formula, theory, remark, result
MgRh2O4 (100) grown on ZnGa2O4 (100), r2SCAN+rVV10, -, work of separation W_sep 5.24 J m⁻²; smallest cross-interface atomic separation 1.97 Å; interface dipole potential -0.576 eV
PaOBr3 (001) grown on RbDyS2 (10-14), r2SCAN+rVV10, -, work of separation W_sep 0.198 J m⁻²; smallest cross-interface atomic separation 3.15 Å; interface dipole potential 0.553 eV
P63/mmc PdTe(10-10) on Pm-3m SrTiO3(100), r2SCAN+rVV10, this method failed a lab check: work of separation, work of separation W_sep 0.428 J m⁻²
Cu2MgSiSe4 (010) grown on hexagonal CdS (10-10), r2SCAN+rVV10, -, work of separation W_sep 0.813 J m⁻²; smallest cross-interface atomic separation 2.26 Å; interface dipole potential -0.443 eV
PtCoO2 (0001) grown on Ta2AlC (0001), r2SCAN+rVV10, -, work of separation W_sep 7.73 J m⁻²; smallest cross-interface atomic separation 2.46 Å; work function difference (PtCoO2 minus Ta2AlC) 0.514 eV
F-43m InAs(110) on F-43m GaN(110), r2SCAN+rVV10, -, work of separation W_sep 1.29 J m⁻²; smallest cross-interface atomic separation 2.23 Å; interface dipole potential -0.0769 eV
Sb(0001) on BiOCl(001) (matlockite structure), r2SCAN+rVV10, this method failed a lab check: a work of adhesion's change between two substrates, work of separation W_sep 0.270 J m⁻²
"cubic ZnS (110) grown on K2Se3 (100), lattice match 2", r2SCAN+rVV10, -, work of separation W_sep 0.508 J m⁻²; smallest cross-interface atomic separation 2.44 Å; interface dipole potential 0.591 eV
"Ar (111) grown on MgF2 (100), lattice match 2", r2SCAN+rVV10, -, work of separation W_sep 0.124 J m⁻²; smallest cross-interface atomic separation 3.33 Å; interface dipole potential -0.135 eV
Au (111) grown on WS2 (0001), r2SCAN+rVV10, this method failed a lab check: work of separation, work of separation W_sep 0.571 J m⁻²
NdPdBi (110) grown on CuInSe2 (110), r2SCAN+rVV10, -, work of separation W_sep 1.10 J m⁻²; smallest cross-interface atomic separation 2.58 Å; interface dipole potential -0.933 eV
SrTiO3 (100) grown on NaMgAs (001), r2SCAN+rVV10, -, work of separation W_sep 0.786 J m⁻²; smallest cross-interface atomic separation 2.32 Å; interface dipole potential 0.769 eV
BaSb2O6 (10-11) grown on rhombohedral LaAlO3 (11-20), r2SCAN+rVV10, -, work of separation W_sep 1.38 J m⁻²; smallest cross-interface atomic separation 1.85 Å; interface dipole potential 0.200 eV
TiAl3 (001) grown on ScAs (100), r2SCAN+rVV10, -, work of separation W_sep 2.63 J m⁻²; smallest cross-interface atomic separation 2.80 Å; work function difference (TiAl3 minus ScAs) -0.0199 eV
Mo (110) on top of Sn-terminated 211 MAX-type Ti2SnC (0001), r2SCAN+rVV10, -, work of separation W_sep 3.48 J m⁻²; work of adhesion (lesser of the work of separation and twice the metal surface energy) 3.48 J m⁻²; contact angle θ 88.1 degrees; interfacial separation 2.38 Å
YSe (100) grown on RbTmO2 (0001), r2SCAN+rVV10, this method failed a lab check: work of separation, work of separation W_sep 0.212 J m⁻²
"I4/mmm Pa(101) on I41/amd Sn(100), fit 3", r2SCAN+rVV10, -, work of separation W_sep 2.54 J m⁻²; smallest cross-interface atomic separation 3.11 Å; work function difference (Pa minus Sn) -0.428 eV
CaIr2P2 (0001) grown on Si (111), r2SCAN+rVV10, -, work of separation W_sep 2.82 J m⁻²; smallest cross-interface atomic separation 2.28 Å; interface dipole potential -0.365 eV
"Na (100) grown on body-centered cubic W (100), lattice match 3", r2SCAN+rVV10, -, work of separation W_sep 1.39 J m⁻²; smallest cross-interface atomic separation 3.14 Å; work function difference (Na minus W) -1.72 eV
MgSe2 (110) grown on SrO (100), r2SCAN+rVV10, -, work of separation W_sep 0.655 J m⁻²; smallest cross-interface atomic separation 1.86 Å; interface dipole potential 1.97 eV
tetragonal GeO2 (110) grown on AlInN2 (010) [wurtzite (10-10)], r2SCAN+rVV10, -, work of separation W_sep 0.677 J m⁻²; smallest cross-interface atomic separation 2.20 Å; interface dipole potential 0.303 eV
"In (110) grown on YMg (110), lattice match 4", r2SCAN+rVV10, -, work of separation W_sep 2.02 J m⁻²; smallest cross-interface atomic separation 3.01 Å; work function difference (In minus YMg) 0.386 eV
BiFeO3 (11-20) grown on Ga2AsP (100) [zincblende (110)], r2SCAN+rVV10, -, work of separation W_sep 1.48 J m⁻²; smallest cross-interface atomic separation 1.87 Å; interface dipole potential -0.264 eV
In (101) grown on MoP (10-11), r2SCAN+rVV10, -, work of separation W_sep 2.35 J m⁻²; smallest cross-interface atomic separation 2.79 Å; work function difference (In minus MoP) -0.426 eV